Computed values

Q: What does r²SCAN give for YCu6Ge2 (0 0 1) [P4/mmm]?
A: The electron work function is 3.04 eV.

Task: estimate the r²SCAN result for the (510) surface of TiW4 [C2/m].
Answer: electron work function 4.74 eV